{"compound": "ruthenium aluminide", "space_group": "Pm-3m, No. 221", "system": "iodine interstitial (I_i), another low site, I takes a site of Al and pushes that atom out, I next to 7 Ru and 5 Al, host Al/Ru displaced off the lattice sites, 0.13 Å from the nearest ideal Al site", "method": "PBEsol on rescaled r²SCAN geometries", "remark": "not checked against measurements; the lowest interstitial has a host atom off its site, which may take a high barrier to reach; the small cell strains the interstitial, raising its energy", "energy relative to the most stable r2SCAN site (I with 8 Ru and 5 Al neighbors, host Al displaced off the lattice sites) excluding zero-point energy [eV]": 0.36}
{"compound": "IrSi", "space_group": "Pnma", "system": "interstitial Br, another low site, Br takes a site of Si and pushes that atom out, Br next to 6 Ir and 2 Si, host Si displaced off the lattice sites, 0.14 Å from the nearest ideal Si site", "method": "RPBE on rescaled r²SCAN geometries", "remark": "not checked against measurements; the lowest interstitial has a host atom off its site, which may take a high barrier to reach; the small cell strains the interstitial, raising its energy", "energy relative to the most stable r2SCAN site (Br with 6 Ir and 3 Si neighbors, host Si displaced off the lattice sites) excluding zero-point energy [eV]": -0.03}
{"compound": "TiC", "space_group": "Fm-3m", "system": "interstitial He, another low site, He takes a site of C and pushes that atom out, He next to 6 Ti and 4 C, host C displaced off the lattice sites, 0.43 Å from the nearest ideal C site", "method": "r²SCAN+rVV10 on rescaled r²SCAN geometries", "remark": "not checked against measurements", "energy relative to the most stable r2SCAN site (He with 6 Ti and 4 C neighbors, host C displaced off the lattice sites) excluding zero-point energy [eV]": 0.08}
{"compound": "trimolybdenum silicide", "space_group": "Pm-3n, No. 223", "system": "chlorine interstitial (Cl_i), another low site, Cl next to 1 Si and 3 Mo, 1.39 Å from the nearest ideal Si site", "method": "r²SCAN", "remark": "not checked against measurements", "energy relative to the most stable r2SCAN site (Cl with 1 Si and 3 Mo neighbors) excluding zero-point energy [eV]": 0.06}
{"compound": "nickel monoaluminide", "space_group": "Pm-3m, No. 221", "system": "helium interstitial (He_i), another low site, He next to 2 Ni and 4 Al, 1.43 Å from the nearest ideal Ni site", "method": "RPBE on rescaled r²SCAN geometries", "remark": "not checked against measurements", "energy relative to the most stable r2SCAN site (He with 1 Ni and 1 Al neighbors) excluding zero-point energy [eV]": 0.02}
{"compound": "cobalt monosilicide", "space_group": "P213, No. 198", "system": "helium interstitial (He_i), another low site, He next to 1 Co and 3 Si, 1.51 Å from the nearest ideal Co site", "method": "PBEsol on rescaled r²SCAN geometries", "remark": "not checked against measurements", "energy relative to the most stable r2SCAN site (He with 2 Co and 1 Si neighbors) excluding zero-point energy [eV]": 0.11}
{"compound": "dinickel silicide", "space_group": "Pnma, No. 62", "system": "argon interstitial (Ar_i), another low site, Ar takes a site of Si and pushes that atom out, Ar next to 10 Ni and 1 Si, host Si/Ni displaced off the lattice sites, 0.21 Å from the nearest ideal Si site", "method": "PBEsol on rescaled r²SCAN geometries", "remark": "not checked against measurements; the whole cell distorts with the interstitial, so it may depend much on the cell's size; the small cell strains the interstitial, raising its energy", "relative energy above the r2SCAN most stable site (Ar next to 9 Ni and 1 Si, host Si/Ni displaced off the lattice sites), without zero-point energy [eV]": -0.10}